According to transition-state theory on rev-vdW-DF2//r2SCAN+rVV10 (no better than guessing on published processes), the initial uptake of tetrakis(dimethylamido)hafnium after the inhibitor pivalic acid (100 Pa; a full layer wherever it stays) on clean Cu(111) surface versus an a-SiO2 surface with 4.1 OH groups per nm² (gas-phase precursor at a pressure of 10 Pa) (remark: this method missed its lab check on sticking probabilities; first steps on ideal surfaces, not a film's selectivity; one patch of a glass that a learned potential made; the slab has a lower form; this approach missed its lab check on selectivity; uptake on Cu(111) is rough; uptake on SiO2 may be too high) has a log10(R_Cu(111)/R_SiO2) for uptake at 150 °C of -12.7.